Compound & Symmetry & Case & Method & Remark & Result \\
\hline
alpha-Ga$_{2}$O$_{3}$ & R$\bar{3}$c & yttrium-on-gallium substitution & DD-RSH-CAM & a further charge may be stable & highest thermodynamically stable charge state 1 e \\
hydroxylated α-Al$_{2}$O$_{3}$(0001) surface with 15.3 bridging OH groups per nm² & - & band of the O-H stretch of hydrogen-bonded OH bonded to two Al and Hf (the higher in wavenumber of 2 such; one mode per cell) at the reacting site after the step O-H* + Hf(OMe)4 → O-Hf(OMe)3* + MeOH, supercell cross-section 1.4 nm² & r2SCAN+rVV10 & the product may have lower forms & mean internuclear distance r of the bonds taking part in the stretch 0.968 Å; longitudinal Cartesian force constant between the bonded atoms 46.0 eV/Å²; H···O H-bond distance 2.11 Å \\
elementary step CH$_{3}$CH$_{2}$OH* → CH$_{2}$CH$_{2}$OH* + H* on C$_{6}$H$_{6}$-covered Mo(110) with 1.7 preadsorbed C$_{6}$H$_{6}$ per nm² & - & cell cross-section 1.75 nm^2 & harmonic transition-state theory on RPBE//rev-vdW-DF2 & the reactant is unbound in this method, so this means little & log10(k$_{f}$/s⁻¹) at 200 °C 4.8; log10(k$_{f}$/s⁻¹) at 300 °C 6.1; log10(k$_{f}$/s⁻¹) at 400 °C 7.0 \\
Ti diffusion along the (21-31) twin boundary in hcp Ru & - & - & DFT-r2SCAN & this method missed its lab check & E$_{m}$ of the substitutional Ti–Ru vacancy pair along [$\bar{1}$2$\bar{1}$$\bar{3}$] 2.05 eV; migration barrier of the pair of substitutional Ti and a vacancy on Ru sites (in the plane, perpendicular to [-12-1-3]) 2.09 eV \\